Simulation summary

AlMe2(OiPr) adsorbed on Si(110), with one H on each top Si atom, coverage 0.80 per nm², intact
functional: r2SCAN+rVV10
shortest Al_ads–H_surf bond distance: 2.21 Å

AlCl₃ on H-terminated 4H-SiC(0001), all top-layer Si dangling bonds capped by H, coverage 1.02 per nm², intact
functional: r2SCAN+rVV10
shortest Al_ads–H_surf bond distance: 2.05 Å
largest adsorption-induced change in Al-Cl bond length: 0.018 Å

AlMe3 adsorbed on Ge(100)-(2×1), with one H on each dimer atom, coverage 0.78 per nm², intact
functional: r2SCAN+rVV10
shortest Al_ads–H_surf bond distance: 1.98 Å
largest adsorption-induced change in Al-C bond length: 0.015 Å